DFT results

Formula; Case; Method; Remark; Result
t-HfO₂:Co (P42/nmc) with 3.12% Co on the cation sublattice and 1.56% charge-compensating V_O on the O sublattice; zero external stress, random alloy modelled by one Hf₃₁CoO₆₃ SQS; r²SCAN+rVV10; not checked against measurements; computed band gap (counting any defect levels) 2.42 eV
rutile phase of TiO₂; (111) epilayer with +0.5% biaxial strain, sp. gr. C2/c; HSE06 on r²SCAN+rVV10 geometries; "not checked against measurements; its symmetry isn't settled"; computed band gap 3.40 eV
perovskite CaHfO3; (001) film at -2% biaxial strain, space group P21/m; DFT (LDA); not checked against measurements; computed band gap 4.39 eV
zinc blende GaN with Zn on 4.17% of the cation sites and O on 4.17% of the anion sites; stress-free, one quasi-random Ga46Zn2N46O2 cell; HSE06 on r²SCAN+rVV10 geometries; this method missed its lab check; computed band gap (counting any defect levels) 2.89 eV
P21/c HfO₂ co-doped with 12.5% Y on the cation sublattice and 6.25% F on the anion sublattice; zero external stress, random alloy modelled by one Hf₂₈Y₄O₆₀F₄ SQS; HSE06 on r²SCAN+rVV10 geometries; not checked against measurements; computed band gap (counting any defect levels) 5.83 eV
antipolar orthorhombic (Pbca) ZrO2 with Ca on 3.12% of the cation sites and Mo on 3.12% of the cation sites; stress-free, one quasi-random Zr30CaMoO64 cell; r²SCAN+rVV10; not checked against measurements; computed band gap (counting any defect levels) 2.22 eV
wurtzite Al₀.₇₅Sc₀.₂₅N containing 16.7 at.% gallium relative to total cations; zero external stress, random alloy modelled by one Al₂₈Sc₁₂Ga₈N₄₈ SQS; HSE06 on r²SCAN+rVV10 geometries; this method missed its lab check; computed band gap (counting any defect levels) 4.79 eV
non-polar orthorhombic (Pbcn) HfO₂ with Mo on 6.25% of the cation sites and charge-compensating vacancies on 3.12% of the cation sites; zero external stress, random alloy modelled by one Hf₂₉Mo₂O₆₄ SQS; HSE06 on r²SCAN+rVV10 geometries; not checked against measurements; computed band gap (counting any defect levels) 3.62 eV
tetragonal (P42/nmc) HfO2 with La on 6.25% of the cation sites and Nb on 6.25% of the cation sites; stress-free, one quasi-random Hf28La2Nb2O64 cell; HSE06 on r²SCAN+rVV10 geometries; "not checked against measurements; the tetragonal cell is distorted, and is tetragonal only on average"; computed band gap (counting any defect levels) 4.81 eV
4-formula-unit perovskite SrTiO₃ cell containing 2 Nb in place of Ti and 1 vacant Sr site; most stable of the configurations tested, unstressed, C2 space group; DD-PBE0 on r²SCAN+rVV10 geometries; not checked against measurements; computed band gap 3.50 eV
wurtzite ZnO containing 66.7 at.% magnesium relative to total cations; (0001) film, -3% biaxial strain, one Mg₃₂Zn₁₆O₄₈ SQS, lowest-barrier unconstrained switching path found, 48 f.u.; HSE06 on r²SCAN+rVV10 geometries; -; computed band gap (at the transition state) 4.04 eV
zinc and vanadium co-doped zinc blende AlN, 33.3 at.% Zn and 16.7 at.% V on the cation sublattice; zero external stress, random alloy modelled by one Al₂₄Zn₁₆V₈N₄₈ SQS; HSE06 on r²SCAN+rVV10 geometries; this method missed its lab check; computed band gap (counting any defect levels) 0.79 eV
polar orthorhombic ZrO₂ (space group Pca2_1) with 6.25% of the cations replaced by La and 3.12% of the anions replaced by H; zero external stress, random alloy modelled by one Zr₃₀La₂O₆₂H₂ SQS; DFT-r2SCAN; not checked against measurements; computed band gap (counting any defect levels) 4.31 eV
polar Pca2₁ ZrO₂ containing Ca on 3.12% of cation sites together with compensating O-site vacancies on 1.56% of O sites; (111) film, +2% biaxial strain, one Zr₃₁CaO₆₃ SQS, lowest-barrier unconstrained switching path found, 32 f.u.; HSE06 on r²SCAN+rVV10 geometries; -; computed band gap (at the transition state) 5.42 eV
Ge-substituted Hf₀.₅Zr₀.₅O₂ with the tetragonal P42/nmc structure and an Ge cation fraction of 6.25%; ε_xx = ε_yy = +2% referred to the polar phase's (001) plane, this phase's own lowest-energy orientation, one SQS realization, Hf₁₅Zr₁₅Ge₂O₆₄; HSE06 on r²SCAN+rVV10 geometries; "not checked against measurements; the tetragonal cell is distorted, and is tetragonal only on average"; computed band gap (counting any defect levels) 5.84 eV
wurtzite AlN containing 16.7 at.% indium relative to total cations; (0001) epitaxial film, +1% biaxial strain, alloy modeled by one Al₄₀In₈N₄₈ SQS; DFT (LDA); the same calculation in HSE06 missed its lab check; computed band gap (counting any defect levels) 2.92 eV